DFT results

| Crystal | Space group | Case | Functional | Remark | Formation energy [eV/atom] |
|---|---|---|---|---|---|
| MoReS2Se2 | P-6m2 | - | LDA | doubtful: it includes the strain energy of another functional's geometry | -0.57 |
| NbPtAl2 | I-4m2 | - | revPBE | - | -0.53 |
| NaBiO2 | P4mm | - | r2SCAN | doubtful: it includes the strain energy of another functional's geometry | -1.34 |
| TaNb2N3 | Cmcm | ordered Cmcm structure with 56% unlike-atom pairs | MACE-MPA-0 (machine-learned potential) | - | -1.10 |
| SmMnC4 | Pbam | - | PBE | - | 0.52 |
| BaSrSn2Se6 | Imm2 | - | LAK | doubtful: it includes the strain energy of another functional's geometry | -0.98 |
| Au10InBi | C2 | - | PBE | doubtful: it includes the strain energy of another functional's geometry | -0.01 |
| InAl4N5 | R-3m | - | PBE | doubtful: it includes the strain energy of another functional's geometry | -0.82 |
| Ba2Ag2CS | P-6m2 | - | PET-OMAD-S (machine-learned potential) | - | -0.08 |
| HfNiSi4 | P2/c | - | MACE-MPA-0 (machine-learned potential) | - | -0.25 |
| PtNi2 | P21/m | spins ferromagnetic | LDA | - | -0.02 |
| Cs2PbSe3 | C2/m | - | PBEsol | - | -0.76 |